Calculated properties

crystal	space group	case	lab value	functional	calculated band-gap energy [eV]
WPtNi	I4mm	-	-	PBEsol	0.00
sodium ozonide (NaO₃)	P2₁	uniaxial strain ε = +1% along [001]	-	r²SCAN	0.00
ordered HgS₀.₂₅Se₀.₂₅Te₀.₅	Amm2	-	-	WC	0.00
SrMgAg₂In₂	P3̄m1	shear strain of +3% between the [11̄00] and [0001] directions	-	HSE06	0.00
HgGa₂SnAs₄	I4̄2m	-	-	HSE06	0.16
SnSi₂	I4̄m2	(001) biaxial strain, ε = -2%	-	r²SCAN	0.42
YScTa	I4mm	-	-	HSE06	0.00
HfSi₃C₄	P4̄m2	-	-	evGW@r2SCAN	1.38
tetragonal SrSnO3	I4/mcm	-	SrSnO3 (orthorhombic perovskite, Pnma): band gap 4.27 eV (indirect)	PBEsol+U+D3(BJ)-ATM	2.07
Nb3MoCN2	Imm2	-	-	PBEsol+DMFT	0.00
ordered In₀.₆Al₀.₄Sb₀.₄As₀.₆	R3m	uniaxial strain ε = -1% along [11̄00]	-	LDA	0.00
Rh₂Cd₃AuZn₆	I4mm	-	-	PBEsol	0.00